Simulation summary

We ran DFT (r2SCAN) on NiRu2 in Cmcm and found that its σ_abs/V for a small spherical nanoparticle in water at λ = 400–700 nm is 6.1 μm²/μm³ and its σ_abs/V for a small spherical nanoparticle in water at λ = 700–1350 nm is 2.0 μm²/μm³.
When LaYBiO2 in I4mm is calculated with DFT (r2SCAN), the σ_abs/V for a small spherical nanoparticle in water at λ = 400–700 nm is 17 μm²/μm³ and the σ_abs/V for a small spherical nanoparticle in water at λ = 700–1350 nm is 16 μm²/μm³.
We ran DFT (r2SCAN) on La2RuOsP2O2 in P-4m2 and found that its σ_abs/V for a small spherical nanoparticle in water at λ = 400–700 nm is 14 μm²/μm³ and its σ_abs/V for a small spherical nanoparticle in water at λ = 700–1350 nm is 3.2 μm²/μm³.
When Zr4Sn in Imma is calculated with DFT (r2SCAN), the σ_abs/V for a small spherical nanoparticle in water at λ = 400–700 nm is 14 μm²/μm³ and the σ_abs/V for a small spherical nanoparticle in water at λ = 700–1350 nm is 4.8 μm²/μm³.